Crystal  Space group  Case  Method  Number of surviving Ga vacancies  Number of surviving Sb vacancies  Final count of defect atoms (interstitials + shifted atoms + antisites)  N_repl (same-species replacements)  Final displacement of the primary knock-on atom [Å]
GaSb  F-43m  recoiling Sb atom, bonded to 4 Ga, 144-atom cell at 0 K, kicked along [0.17 -1 0.01], 48° from pointing at a bonded neighbour, on a line that passes 1.8 Å from the Ga atom 4.8 Å ahead, one trajectory after a recoil of 15.7 eV  r²SCAN molecular dynamics  0.00  0.00  2  0.00  2.4